First-principles data

DFT (LDA) predicts that Ag substituting for Pd in Mg4Pd3 (space group R-3) (1 in 12) (remark: doubtful: it includes the strain energy of another functional's geometry) has a substitution energy of 0.92 eV.

PET-OMat-S (machine-learned potential) gives P-site B (B(P)) in Mg1 Ni1 P1 (space group P63/mmc) (substituted fraction x = 1/8) a substitution energy of 2.04 eV.

DFT-PBEsol predicts that Ni-site Au (Au(Ni)) in Hf4 Ni1 Si1 (space group I422) (substituted fraction x = 1/4) has a substitution energy of 0.08 eV.

SevenNet-l3i5 (machine-learned potential) predicts that Si substituting for Ga in Nb3GaC2 (space group P63/mmc) (1 in 8) has a substitution energy of 0.21 eV.

SOGGA gives Sn-site Sb (Sb(Sn)) in Al3 La3 Rh1 Sn2 (space group P31m) (substituted fraction x = 1/6) (remark: doubtful: it includes the strain energy of another functional's geometry) a substitution energy of -0.33 eV.

SCAN+rVV10 gives O-site S (S(O)) in strontium indium oxide (space group Fd-3m) (substituted fraction x = 1/16) (remark: doubtful: it includes the strain energy of another functional's geometry) a substitution energy of 2.04 eV.

DFT (r2SCAN) gives Cu substituting for Mg in Mg2ScPd2 (space group P-3m1) (1 in 12) a substitution energy of 0.87 eV.

hybrid DFT (HSE06) gives Si-site Pt (Pt(Si)) in alpha-cristobalite silicon(IV) oxide (space group P41212) (substituted fraction x = 1/8) a substitution energy of 10.23 eV.